Calculated properties

formula  system  method  remark  O 1s BE shift (initial state only) vs. mean O BE of the defect-free film [eV]  initial-state oxygen 1s core-electron binding energy minus that of the same atom without the defect [eV]
amorphous InGaZnO4  O atom (bonded to 2 In and 2 Ga; 2.44 Å from the defect) at an O vacancy (charge 0; the missing O was bonded to 1 In, 1 Ga and 1 Zn; nearest metals In at 1.8 Å, Zn at 1.9 Å, Ga at 2.3 Å, In at 2.9 Å and In at 3.5 Å)  DFT (r2SCAN)  not checked against measurements; a learned potential made the glass; with the core hole its sign may differ  0.42  0.28
a-InZnO (In:Zn = 1:2)  O atom (bonded to 3 In and 1 Zn; 3.25 Å from the defect) at an O vacancy (charge 0; the missing O was bonded to 3 In and 1 Zn; nearest metals In at 1.2 Å, Zn at 2.1 Å, In at 2.3 Å, In at 3.1 Å and In at 3.2 Å)  DFT (r2SCAN)  not checked against measurements; a learned potential made the glass; the structure isn't a minimum in HSE06; with the core hole its sign may differ  0.34  0.17
amorphous In-Ga-Zn oxide (In:Ga:Zn = 2:1:2)  O atom (bonded to 4 In; 3.58 Å from the defect) at an O vacancy holding one H (charge -1; as H on metal; the missing O was bonded to 3 In; nearest metals In at 2.1 Å, In at 2.1 Å, In at 2.2 Å, Ga at 3.3 Å and In at 3.3 Å)  DFT (r2SCAN)  not checked against measurements; a learned potential made the glass; metals trap two of the electrons, and in HSE06 such forms are almost never as stable as charge +1; without the cell's charged background, about 0.2 eV higher per unit of positive charge; with the core hole its sign may differ  -0.24  -0.42
Ga2O3 in the amorphous phase  O atom (bonded to 3 Ga; 3.31 Å from the defect) (the lower in shift of 2 such) at an O vacancy holding one H (charge -1; as H on metal; the missing O was bonded to 3 Ga; nearest metals Ga at 1.7 Å, Ga at 1.9 Å, Ga at 2.3 Å, Ga at 3.4 Å and Ga at 3.6 Å)  DFT (r2SCAN)  not checked against measurements; a learned potential made the glass; metals trap two of the electrons, and in HSE06 such forms are almost never as stable as charge +1; without the cell's charged background, about 0.2 eV higher per unit of positive charge; with the core hole its sign may differ  -0.24  -0.53
amorphous 2:2:1 indium-gallium-zinc oxide  O atom (bonded to 2 In and 2 Ga; to 1 In and 2 Ga without the defect; 3.65 Å from the defect) at interstitial H (charge -1; as H on metal; nearest metals Zn at 1.7 Å, Ga at 1.7 Å, Ga at 3.1 Å, Ga at 3.4 Å and Zn at 3.5 Å)  DFT (r2SCAN)  not checked against measurements; a learned potential made the glass; usually not the lowest form at this charge; without the cell's charged background, about 0.2 eV higher per unit of positive charge; with the core hole its sign may differ  0.36  0.03
amorphous In-Ga-Zn oxide (In:Ga:Zn = 4:1:1)  O atom (bonded to 1 In, 1 Ga and 2 Zn; 2.64 Å from the defect) at an O vacancy (charge +2; the missing O was bonded to 3 In and 1 Ga; nearest metals In at 2.2 Å, Ga at 2.2 Å, In at 2.4 Å, In at 2.7 Å and Zn at 3.0 Å)  DFT (r2SCAN)  not checked against measurements; a learned potential made the glass; includes a lasting rearrangement of the glass; without the cell's charged background, about 0.2 eV higher per unit of positive charge; with the core hole its sign may differ  0.88  0.66
amorphous 5:1:3 indium-gallium-zinc oxide  O atom (bonded to 2 In and 1 Ga; 2.96 Å from the defect) at an O vacancy holding two H (charge +2; as one H on metal and a hydroxyl; the missing O was bonded to 3 In and 1 Zn; nearest metals In at 2.1 Å, In at 2.1 Å, In at 2.6 Å, Zn at 2.7 Å and In at 3.6 Å)  DFT (r2SCAN)  not checked against measurements; a learned potential made the glass; includes a lasting rearrangement of the glass; without the cell's charged background, about 0.2 eV higher per unit of positive charge; with the core hole its sign may differ  -0.08  0.03
amorphous 2:1:1 indium-gallium-zinc oxide  O atom (bonded to 2 In and 1 Ga; 1.67 Å from the defect) at interstitial H (charge -1; as a hydroxyl; nearest metals Ga at 2.5 Å, Ga at 2.6 Å, In at 2.7 Å, In at 2.7 Å and In at 2.8 Å)  DFT (r2SCAN)  not checked against measurements; a learned potential made the glass; metals trap two of the electrons, and in HSE06 such forms are almost never as stable as charge +1; includes a lasting rearrangement of the glass; without the cell's charged background, about 0.2 eV higher per unit of positive charge; with the core hole its sign may differ  0.10  0.20
amorphous 3:1:2 indium-gallium-zinc oxide  O atom (bonded to 1 In, 1 Ga and 1 Zn; 3.55 Å from the defect) at interstitial H (charge -1; as a hydroxyl; nearest metals Zn at 2.2 Å, In at 2.5 Å, In at 2.7 Å, Ga at 3.3 Å and Ga at 3.3 Å)  DFT (r2SCAN)  not checked against measurements; a learned potential made the glass; the structure isn't a minimum in HSE06; it may ionize in a larger cell; metals trap two of the electrons, and in HSE06 such forms are almost never as stable as charge +1; includes a lasting rearrangement of the glass; without the cell's charged background, about 0.2 eV higher per unit of positive charge; with the core hole its sign may differ  0.53  0.62
a-InGaO (In:Ga = 3:1)  O atom (bonded to 4 In; to 3 In without the defect; 2.52 Å from the defect) at interstitial H (charge -1; as H on metal; nearest metals In at 1.9 Å, In at 2.0 Å, Ga at 3.0 Å, In at 3.1 Å and In at 3.4 Å)  DFT (r2SCAN)  not checked against measurements; a learned potential made the glass; usually not the lowest form at this charge; includes a lasting rearrangement of the glass; without the cell's charged background, about 0.2 eV higher per unit of positive charge; with the core hole its sign may differ  -0.02  0.38
amorphous 1:2:1 indium-gallium-zinc oxide  O atom (neighbours Ga at 1.84 Å (which has 4 O), Ga at 1.90 Å (4 O), In at 2.13 Å (5 O); 3.38 Å from the defect) at an O vacancy holding one H (charge -1; as H on metal; the missing O was bonded to 3 In and 1 Ga; nearest metals Ga at 2.3 Å, In at 2.3 Å, In at 2.4 Å, In at 2.5 Å and Zn at 3.1 Å)  DFT (r2SCAN)  not checked against measurements; a learned potential made the glass; it may ionize in a larger cell; metals trap two of the electrons, and in HSE06 such forms are almost never as stable as charge +1; includes a lasting rearrangement of the glass; without the cell's charged background, about 0.2 eV higher per unit of positive charge; with the core hole its sign may differ  0.02  -0.66
a-InZnO (In:Zn = 1:3)  O atom (bonded to 3 In and 1 Zn; 3.75 Å from the defect) at an O vacancy (charge 0; the missing O was bonded to 1 In and 3 Zn; nearest metals Zn at 1.7 Å, In at 1.9 Å, Zn at 2.1 Å, Zn at 2.4 Å and Zn at 3.2 Å)  DFT (r2SCAN)  not checked against measurements; a learned potential made the glass; it may ionize in a larger cell; with the core hole its sign may differ  0.50  -0.20